Simulation summary

Formula; Space group; Case; Method; Result
Bi2InSbS6; -; 2D form; PBE0@PBE; calculated E_g (direct) 2.438 eV
GaAl2AsSb2; Cm; -; DFT-LDA; m_e* 0.18 mₑ